orthorhombic WTl2O4 [P212121]; r2SCAN+rVV10; mean atomic volume 19.0 Å3/atom
hexagonal Ti2HfO3 [P-62m]; r²SCAN; mean atomic volume 10.9 Å3/atom
monoclinic Bi5LaS8 [Pm]; r2SCAN+rVV10; mean atomic volume 26.7 Å3/atom
orthorhombic PtPdSb2Se2 [Pca21]; r2SCAN+rVV10; mean atomic volume 21.5 Å3/atom